CdHgMg$_{2}$S$_{4}$ in I$\bar{4}$, No. 82 | r2SCAN+rVV10 | ΔH$_{f}$ -1.1 eV atom⁻¹
GeSiO4 in I-4 | DFT (r2SCAN) | ΔH$_{f}$ -2.4 eV atom⁻¹
Mg3Au2Sn in P-3m1 | DFT (r2SCAN) | ΔH$_{f}$ -0.4 eV atom⁻¹
K$_{3}$S$_{3}$Sb in P2$_{1}$3, No. 198 | DFT (r2SCAN) | ΔH$_{f}$ -1.2 eV atom⁻¹
Ruddlesden-Popper Sr2TiO4 in I4/mmm | r2SCAN+rVV10 | ΔH$_{f}$ -3.4 eV atom⁻¹ [observed: formation enthalpy -2287.4 kJ/mol (298 K)]
GeS$_{3}$Si in P2$_{1}$/c, No. 14 | r2SCAN+D4 | ΔH$_{f}$ -0.6 eV atom⁻¹
Cs12Pb11GeBr24Cl12 in P1 | DFT (r2SCAN) | ΔH$_{f}$ -1.6 eV atom⁻¹
Ta2Nb2Pd in I4/mmm | DFT (r2SCAN) | ΔH$_{f}$ -0.1 eV atom⁻¹
SrAg2SnS4 in I222 | DFT (r2SCAN) | ΔH$_{f}$ -0.9 eV atom⁻¹
In$_{3}$Ni$_{2}$Sr$_{3}$ in Cmcm, No. 63, no spin | DFT (r2SCAN) | ΔH$_{f}$ -0.3 eV atom⁻¹
HgNa$_{2}$SiTe$_{4}$ in C2, No. 5, no spin | r2SCAN+rVV10 | ΔH$_{f}$ -0.5 eV atom⁻¹
Sr2RuNbO6 in P21/c | DFT (r2SCAN) | ΔH$_{f}$ -2.7 eV atom⁻¹